DFT results

Task: estimate the r²SCAN on HSE06 geometries result for a P–B defect pair (P_Si–B_Si) in hafnon (hafnium(IV) silicate) (q = -1, S = 1/2, approximately C1 symmetry) (remark: this charge is never the stable one).
Answer: net spin on all the B atoms 0.00 electrons, net spin on all the Hf atoms 0.05 electrons, net spin on all the O atoms 0.46 electrons, net spin on all the P atoms 0.48 electrons and net spin on all the Si atoms 0.01 electrons

Q: What does PBEsol on HSE06 geometries give for a Ni–B defect pair (Niᵢ–B_Si) in diamond cubic elemental silicon (Q = 0, S = 1/2, point group ~Cs) (remark: another electronic state than HSE06's)?
A: The net spin on all the B atoms is 0.01 electrons, the net spin on all the Ni atoms is 0.07 electrons and the net spin on all the Si atoms is 0.91 electrons.

Task: estimate the DD-PBE0 on HSE06 geometries result for Co on B's site in BN (F-43m) (charge +1, spin 1/2, about Cs symmetry).
Answer: net spin on all the B atoms 0.04 electrons, net spin on all the Co atoms 0.82 electrons and net spin on all the N atoms 0.14 electrons

Q: What does hybrid DFT (HSE06) give for a P–B defect pair (P_Si–B_Si) in Si₂N₂O (disilicon dinitride oxide) (Cmc2₁) (q = +1, S = 1/2, approximately C1 symmetry) (remark: not fully relaxed)?
A: The net spin on all the B atoms is -0.01 electrons, the net spin on all the N atoms is 0.92 electrons, the net spin on all the O atoms is 0.09 electrons, the net spin on all the P atoms is 0.00 electrons and the net spin on all the Si atoms is -0.01 electrons.